CrGeTe$_3$, Al atom occupying a Ge lattice site in a sheet, 1 in 6; PBEsol; lattice constant a: 6.728 Å; height between the outermost atoms: 3.483 Å; mean distance from the doped site to its 4 nearest neighbours: 2.556 Å; change in area per atom: -1.723 %